Computed values

Crystal; Case; Functional; Remark; Result
fifth intermediate in the aqueous cleavage of the Si-N bond of SiF3-NHSiH3 (a cluster model of silicon nitride) by NH2OH (by its O); "3 further explicit waters, etchant at 1 mol/L, associative path; at this point: adduct"; B3LYP-D4/C-PCM; -; Si-N distance (bond to the leaving group) 1.985 Å
ZrO2, tetragonal, S.G. P42/nmc, cation sites 12.5% Al and 6.25% Mo; cell and ions relaxed to zero stress, single Zr26Al4Mo2O64 SQS cell; r²SCAN; "not checked against measurements; the tetragonal cell is distorted, and is tetragonal only on average"; "shortest edge of the pseudocubic cell 5.045 Å; middle edge of the pseudocubic cell 5.066 Å; longest edge of the pseudocubic cell 5.250 Å"